Task: estimate the r2SCAN result for a (11-20)-oriented Rh3Zn2Sb surface (P-3m1, #164) (slab thickness = 8.7 Å).
Answer: surface formation energy 1.27 J/m^2

Task: estimate the LDA result for a (100)-oriented La2YNi2B2N3 surface (I4/mmm, #139) (slab thickness = 5.5 Å) (remark: doubtful: it includes the strain energy of another functional's geometry).
Answer: surface formation energy 1.95 J/m^2

Q: What does optB86b-vdW give for a (110)-oriented MgAg2TeSe4 surface (Imma, #74) (slab thickness = 13.9 Å) (remark: doubtful: it includes the strain energy of another functional's geometry)?
A: The surface formation energy is 0.45 J/m^2.

Task: estimate the HSE06 result for the (010) surface of BaPtZn3 (Cmc21) (6.0 Å film) (remark: doubtful: it includes the strain energy of another functional's geometry).
Answer: surface formation energy 0.53 J/m^2

Task: estimate the vdW-DF-cx result for the (100) surface of LaIrRhAs2 (P4/nmm) (8.6 Å film) (remark: doubtful: it includes the strain energy of another functional's geometry).
Answer: surface formation energy 1.31 J/m^2

Task: estimate the MEAM (force field) result for the (100) surface of TiPt8 (I4/mmm) (16.6 Å film).
Answer: surface formation energy 2.27 J/m^2

Task: estimate the PET-OMAD-S (machine-learned potential) result for the (001) surface of lithium oxide (Li2O) (P4_2/mnm, #136) (slab thickness = 9.2 Å).
Answer: surface formation energy 1.24 J/m^2

Q: What does PBEsol give for a (11-20)-oriented MgLa2HfO6 surface (R-3, #148) (slab thickness = 8.6 Å) (remark: doubtful: the reference from which the result counts may be unsound)?
A: The surface formation energy is 1.13 J/m^2.

Task: estimate the r2SCAN result for a (100)-oriented Ga5PAs4 surface (Imm2, #44) (slab thickness = 4.0 Å).
Answer: surface formation energy 0.60 J/m^2

Task: estimate the HSE06 result for a (110)-oriented NaBa2O6I surface (Fm-3m, #225) (slab thickness = 11.7 Å).
Answer: surface formation energy 0.80 J/m^2

Q: What does PET-OMAD-S (machine-learned potential) give for a (001)-oriented La8Al2Ge surface (C2/m, #12) (slab thickness = 6.7 Å)?
A: The surface formation energy is 0.68 J/m^2.

Q: What does HISS give for a (001)-oriented HfCoSi surface (Pnma, #62) (slab thickness = 7.0 Å) (remark: doubtful: it includes the strain energy of another functional's geometry)?
A: The surface formation energy is 3.07 J/m^2.

Q: What does WC give for a (100)-oriented Rh3Sn surface (I4/mmm, #139) (slab thickness = 5.9 Å) (remark: doubtful: it includes the strain energy of another functional's geometry)?
A: The surface formation energy is 2.01 J/m^2.

Task: estimate the SevenNet-l3i5 (machine-learned potential) result for the (010) surface of Pd3Cu2In (Cmmm) (12.3 Å film).
Answer: surface formation energy 0.94 J/m^2

Q: What does r2SCAN give for a (100)-oriented Sr2Cu2CoO2S2 surface (I4/mmm, #139) (slab thickness = 5.7 Å)?
A: The surface formation energy is 0.85 J/m^2.

Q: What does MS-PBEl give for the (11-20) surface of RuCo2PtAl4 (R-3m) (4.1 Å film) (remark: doubtful: it includes the strain energy of another functional's geometry)?
A: The surface formation energy is 2.15 J/m^2.

Q: What does HSE12s give for a (001)-oriented Au5Zn2Al2 surface (C2/m, #12) (slab thickness = 10.4 Å) (remark: doubtful: it includes the strain energy of another functional's geometry)?
A: The surface formation energy is 0.67 J/m^2.

Task: estimate the r2SCAN+SOC result for a (10-10)-oriented La3PdSn3Ge2 surface (P-62m, #189) (slab thickness = 19.8 Å) (remark: doubtful: it includes the strain energy of another functional's geometry).
Answer: surface formation energy 0.59 J/m^2

Q: What does PET-OMAD-S (machine-learned potential) give for a (110)-oriented CaAg2TeSe4 surface (Imma, #74) (slab thickness = 14.1 Å)?
A: The surface formation energy is 0.29 J/m^2.

Q: What does HISS give for the (100) surface of Pd7AlGe2 (I4/mmm) (4.0 Å film) (remark: doubtful: it includes the strain energy of another functional's geometry)?
A: The surface formation energy is 1.29 J/m^2.

Task: estimate the PBEsol result for a (101)-oriented Ti4RhPd surface (P4/mmm, #123) (slab thickness = 11.6 Å).
Answer: surface formation energy 2.34 J/m^2

Q: What does HSE06 give for a (010)-oriented TiMo surface (Pmmn, #59) (slab thickness = 14.1 Å) (remark: doubtful: it includes the strain energy of another functional's geometry)?
A: The surface formation energy is 2.78 J/m^2.

Task: estimate the MACE-MPA-0 (machine-learned potential) result for a (11-20)-oriented YCuSi surface (P6_3/mmc, #194) (slab thickness = 6.1 Å).
Answer: surface formation energy 1.51 J/m^2

Q: What does MACE-MPA-0 (machine-learned potential) give for a (100)-oriented YMn2GeSi surface (I4mm, #107) (slab thickness = 7.7 Å)?
A: The surface formation energy is 1.67 J/m^2.

Q: What does r2SCAN give for a (11-20)-oriented SrRhZnIn surface (R3m, #160) (slab thickness = 8.8 Å)?
A: The surface formation energy is 0.89 J/m^2.

Q: What does r2SCAN give for a (0001)-oriented HgBi2 surface (P-3m1, #164) (slab thickness = 10.7 Å)?
A: The surface formation energy is 0.87 J/m^2.

Task: estimate the LDA result for a (11-20)-oriented FrLuS2 surface (R-3m, #166) (slab thickness = 9.9 Å) (remark: doubtful: it includes the strain energy of another functional's geometry).
Answer: surface formation energy 0.66 J/m^2

Q: What does HSE06 give for a (11-20)-oriented CsLaTe2 surface (R-3m, #166) (slab thickness = 11.7 Å)?
A: The surface formation energy is 0.41 J/m^2.

Q: What does PBEsol give for a (001)-oriented Ti5Ir6Zn surface (Immm, #71) (slab thickness = 18.5 Å)?
A: The surface formation energy is 2.70 J/m^2.

Q: What does HSE06 give for a (010)-oriented SrW2O6 surface (C2/m, #12) (slab thickness = 8.8 Å)?
A: The surface formation energy is 0.88 J/m^2.

Task: estimate the r2SCAN+D3(BJ)-ATM result for the (100) surface of In4GaP2As3 (C2) (18.7 Å film).
Answer: surface formation energy 1.05 J/m^2

Q: What does AM05 give for a (010)-oriented K2PdS2 surface (Cmc2_1, #36) (slab thickness = 5.7 Å) (remark: doubtful: it includes the strain energy of another functional's geometry)?
A: The surface formation energy is 0.36 J/m^2.